Computed values

gas-phase reaction Y(Me-amd)3 + H2O → Y(OH)(Me-amd)2 + HMe-amd, Me-amd: N,N'-dimethylacetamidinato by transition-state theory on ωB97M-V//PBE0-D3(BJ) (remark: not checked against measurements; the saddle lies below the separated products; the reactants first form a complex; the barrier from the reactants' complex may be much higher) -> log10(k′/s⁻¹), with k′ the pseudo-first-order rate constant at 100 Pa co-reactant and 400 °C 6.5
loss of one H atom from adsorbed CH3CH2I to the Rh(111) surface, leaving CH2CH2I* and H*, at an iodine precoverage of 5.0 atoms per nm², slab area 1.01 × 10⁻¹⁴ cm² per cell by harmonic transition-state theory on optB88-vdW//rev-vdW-DF2 (remark: the same calculation in rev-vdW-DF2 missed its lab check on clean surfaces' barriers; an adsorbed state may be short-lived) -> lg(k_rev/s⁻¹) at 300 °C, site-normalised, unit coverages 8.8
5L MoS2 (AbA/CaC/AbA/BcB/CaC), anion positions in capital letters, lowest atomic plane first by rev-vdW-DF2 (remark: not checked against measurements; this method probably binds layers somewhat too strongly) -> interlayer adhesion energy per interface 22.66 meV/Å^2
amorphous InGaO_x (In/Ga = 1/2), H atom (neighbours In at 1.87 Å (which has 5 O), In at 1.96 Å (6 O); nearest O at 2.39 and 2.44 Å) at an O vacancy with one H 2.5 Å away (charge 0; as H on metal; the missing O was bonded to 1 In and 3 Ga; the metals nearest to the vacant site are Ga at 1.8 Å, Ga at 2.0 Å, Ga at 2.3 Å, In at 2.6 Å and Ga at 3.2 Å) by r²SCAN (remark: not checked against measurements; a learned potential made the glass; this form is never the stable one in HSE06) -> Fermi contact term of the ¹H hyperfine interaction 51.9 MHz, ¹H HFCC (smallest-magnitude principal component) 49.3 MHz, ¹H A-tensor principal value (middle by absolute value) 49.8 MHz, ¹H hyperfine interaction along the principal axis of strongest coupling 56.6 MHz